compound & symmetry & theory & result \\
\hline
TaCoRuRh & Pmmm & r²SCAN & incompressibility 251 GPa \\
YCu5S4 & Immm & r²SCAN & formation energy from the elements -0.68 eV/atom \\
Sr2CuRuO6 & Cm & r2SCAN shifted to the HSE06 gap & index of refraction for b-polarized light (589 nm) 1.96; refractive index at 589 nm at 6° to the c axis 2.42; refractive index at 589 nm nearly normal to the bc plane 3.54 \\
Ti5Ru4Rh & P4/mmm & r²SCAN & electric field gradient Vzz at Rh -3.74 ×10²¹ V/m²; asymmetry parameter of the electric field gradient at Rh 0.00 \\